[r2SCAN] N segregated at the Σ9 (114)[1-10] symmetric tilt grain boundary in fcc Cu, one impurity atom per 1.08 nm² (remark: not checked against measurements; the fracture surfaces are metastable): ΔE_seg,FS of an interstitial solute from bulk Cu, no solute repositioning after cleavage (negative if bound) = -0.82 eV